K2CdSnS4 (potassium cadmium tin sulfide) (I-42m); optB88-vdW; directionally averaged hole effective mass (harmonic mean): 1.169 m0
TaTe3 (P21/m); r2SCAN+D3(BJ); length of lattice vector a: 10.71 Å; unit-cell parameter b: 3.710 Å; unit-cell edge length c: 11.53 Å
SnSi4Ge5 (R3m), neutral Li interstitial, 30-atom cell; GFN1-xTB (tight binding); density of states within about 0.4 eV of the Fermi energy: 0.175 states/eV per atom
Mo5Ge3C (P6_3/mcm), tungsten-for-molybdenum substitution (W_Mo) (8-fold site), 1/20 substitution; DFT-r2SCAN; density of states within about 0.4 eV of the Fermi energy: 0.689 states/eV per atom
Pt4Pd3 intermetallic (Immm), (100) surface plane, 4.1 Å thick layer; DFT-PBEsol; electron work function: 5.17 eV
Sc2GeSb2Te7 (P-3m1), selenium-for-tellurium substitution (Se_Te) (next to 3 Sc), 1/21 substitution; MGGAC; calculated largest Eg near the Fermi energy: 0.276 eV; calculated energy of the lowest unoccupied state relative to the highest occupied state: 0.276 eV
AcFBrI, two-dimensional crystal; r2SCAN+rVV10 (remark: doubtful); valence band maximum below the vacuum level: 7.01 eV
Cr4Ru, (100) film, about 10 Å thick ({210} on the underlying cubic axes); DFT-HSE06; calculated bandgap: 0.00 eV
Mg4La2PtPd (Amm2), (010) surface, 8.5 Å film; SevenNet-0 (machine-learned potential); surface energy: 0.71 J m⁻²
LiVF4 (lithium vanadium fluoride) (Cmmm); DFT-r2SCAN; net magnetization: 0.33 μB per atom
AgMnSe2 (silver manganese selenide) (P-3m1), (11-20) surface plane, 5.6 Å thick layer; r2SCAN+rVV10; electron work function: 5.46 eV
SrHfP2 (strontium hafnium phosphide) (R3m), neutral strontium vacancy (V_Sr), 28-atom simulation cell; DFT-r2SCAN; density of states within about 0.4 eV of the Fermi energy: 0.230 states/eV per atom
InGaAlP3 (indium gallium aluminum phosphide) (P1), neutral phosphorus-on-indium antisite (P_In) (site 1 of 2), 24-atom simulation cell; PBEsol+D3; calculated largest Eg near the Fermi energy: 0.419 eV; calculated energy of the lowest unoccupied state relative to the highest occupied state: 0.419 eV
Al2Ga3N2P3 (Cm), (010) surface plane, 3.6 Å thick layer; r2SCAN+D4; calculated bandgap: 2.76 eV
Cd3Mg2Se2Te3 (I-4m2); r2SCAN+D4; average electron effective mass: 0.16 m0
MnNi2Zn (P4/mmm), Mo substituting for Mn, 1 in 8; DFT-PBEsol; density of states within about 0.4 eV of the Fermi energy: 0.603 states/eV per atom; spin polarisation in the vicinity of the Fermi level: -13.52 %; cell spin magnetic moment: 33.47 μB; maximum local spin moment: 3.447 μB
AgSbS2 (P-1), manganese-for-silver substitution (Mn_Ag) (2-fold site), 1/8 substitution; TM; cell spin magnetic moment: 4 μB; maximum local spin moment: 4.159 μB
YSc2ZrSb2 (yttrium scandium zirconium antimonide) (I4mm), (100) surface plane, 8.3 Å thick layer; DFT-HSE06 (remark: doubtful: it includes the strain energy of another functional's geometry); surface energy: 1.20 J m⁻²
Ba2YOsO6 (barium yttrium osmium oxide) (Fm-3m), hafnium-for-yttrium substitution (Hf_Y), 1/4 substitution; mBEEF (remark: not the ground state); cell spin magnetic moment: 11 μB
Au4CuSn3 intermetallic (P-6m2), neutral copper-on-tin antisite (Cu_Sn) (site 2 of 2), 32-atom cell, chemical potentials of the pure elements; DFT-HSE06 (remark: doubtful: it includes the strain energy of another functional's geometry); ΔEf: 0.72 eV
Ru2Ir2CuAl3 (R-3m), (10-10) surface, 3.6 Å film; DFT-HSE06; calculated bandgap: 0.00 eV
Zr3TiWSi3 (zirconium titanium tungsten silicide) (P-6c2), neutral native zirconium interstitial (Zr_i), 32-atom cell, chemical potentials of the pure elements; PET-OMat-S (machine-learned potential); ΔEf: 3.73 eV
KAgC2 (P4/mmm), (110) surface, 6.0 Å film; DFT-HSE06; calculated Eg (direct): 3.964 eV
Hg4CdSSe4 (I-4m2), (100) surface plane, 8.6 Å thick layer; DFT (LDA) (remark: doubtful: it includes the strain energy of another functional's geometry); surface energy: 0.32 J m⁻²